DFT results

compound; symmetry; system; functional; remark; result
cubic SnP; -; +4.5% uniaxial strain along [001], other dimensions held; PBE+D3(BJ); -; "mean density of states in a window of roughly ±0.2 eV centred on EF 0.346 states/eV per atom; avg. Fermi velocity vF 12.76 10⁵ m/s; strain energy 20.67 meV/atom; uniaxial stress σ (positive in tension) 6.285 GPa"
hexagonal Mo3TiN4; #187; +1.5% biaxial strain in the (0001) plane; DFT (PBEsol); -; mean density of states in a window of roughly ±0.2 eV centred on EF 0.478 states/eV per atom
tetragonal Pt6ZrCaB; #99; -; DFT (PBEsol); -; mean density of states in a window of roughly ±0.2 eV centred on EF 0.280 states/eV per atom
tetragonal Cd3BN3; #123; +1% uniaxial strain along [100]; WC; -; "mean density of states in a window of roughly ±0.2 eV centred on EF 0.084 states/eV per atom; strain energy 0.604 meV/atom; uniaxial stress σ (positive in tension) 1.463 GPa"
Pd6GeSi2; P-62m; -; r2SCAN meta-GGA; -; mean density of states in a window of roughly ±0.2 eV centred on EF 0.225 states/eV per atom
tetragonal FeCrV2; #123; -; TPSS; -; "mean density of states in a window of roughly ±0.2 eV centred on EF 0.531 states/eV per atom; avg. Fermi velocity vF 2.640 10⁵ m/s"
BiRuO3; R3m; -; DFT-LDA; -; mean density of states in a window of roughly ±0.2 eV centred on EF 0.560 states/eV per atom
rhombohedral ordered PTe0.5Se0.5; #166; -; DFT (PBE); -; mean density of states in a window of roughly ±0.2 eV centred on EF 0.469 states/eV per atom
monoclinic NiRu3GeSi3; #6; on the lattice of Pt3NiGeSi3; r2SCAN meta-GGA; -; mean density of states in a window of roughly ±0.2 eV centred on EF 0.695 states/eV per atom
LiFeH4; Cmmm; -; WC; -; "mean density of states in a window of roughly ±0.2 eV centred on EF 0.429 states/eV per atom; spin polarisation near the Fermi level -85.28 %; largest single-site spin moment (m_max) 1.707 Bohr magnetons"
1T-TaS2; -; +1% uniaxial strain along [1-100]; DFT-LDA; -; "mean density of states in a window of roughly ±0.2 eV centred on EF 0.487 states/eV per atom; avg. Fermi velocity vF 5.414 10⁵ m/s; strain energy 1.107 meV/atom; uniaxial stress σ (positive in tension) 1.753 GPa"
monoclinic Ag8YK; #12; -4.5% biaxial strain in the (001) plane, other dimensions held; DFT (PBE); -; "mean density of states in a window of roughly ±0.2 eV centred on EF 0.360 states/eV per atom; average in-plane stress (tensile positive) -7.309 GPa"
NiAs-type MoN; P63/mmc; -; DFT (PBE); -; "mean density of states in a window of roughly ±0.2 eV centred on EF 0.461 states/eV per atom; avg. Fermi velocity vF 6.992 10⁵ m/s"
orthorhombic InAu; #74; -; DFT (PBE); -; "mean density of states in a window of roughly ±0.2 eV centred on EF 0.272 states/eV per atom; avg. Fermi velocity vF 10.47 10⁵ m/s"
hexagonal Sc5Lu3Se; #189; -; DFT (PBE); -; mean density of states in a window of roughly ±0.2 eV centred on EF 1.255 states/eV per atom
tetragonal Ni3CoGe2Si2; #99; -; r2SCAN meta-GGA; -; mean density of states in a window of roughly ±0.2 eV centred on EF 0.194 states/eV per atom
rhombohedral ordered Sn0.25Ge0.75; #160; -1% uniaxial strain along [0001]; DFT (PBEsol); -; "mean density of states in a window of roughly ±0.2 eV centred on EF 0.065 states/eV per atom; strain energy 0.947 meV/atom; uniaxial stress σ (positive in tension) -1.107 GPa"
tetragonal Cr2P; #141; -; revPBE; doubtful: the average over energy may be far from the value at the Fermi level itself, and can even change the other way; mean density of states in a window of roughly ±0.2 eV centred on EF 1.313 states/eV per atom
trigonal AlNbHfC; #164; on the lattice of TiNbAlC; DFT (PBE); -; mean density of states in a window of roughly ±0.2 eV centred on EF 0.338 states/eV per atom
hexagonal close-packed Pt; -; -; r2SCAN meta-GGA; -; "mean density of states in a window of roughly ±0.2 eV centred on EF 1.777 states/eV per atom; avg. Fermi velocity vF 3.922 10⁵ m/s"
Ga3NSb2; P3m1; -; DFT (PBE); -; mean density of states in a window of roughly ±0.2 eV centred on EF 0.235 states/eV per atom
MnFePd3Ni3; P-4m2; +1% uniaxial strain along [110]; SCAN; -; "mean density of states in a window of roughly ±0.2 eV centred on EF 0.500 states/eV per atom; spin polarisation near the Fermi level -44.64 %; largest single-site spin moment (m_max) 3.907 Bohr magnetons"
trigonal Sn4Cu3Au; #164; -; PBEsol+D3(BJ); -; mean density of states in a window of roughly ±0.2 eV centred on EF 0.351 states/eV per atom
orthorhombic Nb2CSi; #59; at 3 GPa; DFT (PBEsol); -; mean density of states in a window of roughly ±0.2 eV centred on EF 0.603 states/eV per atom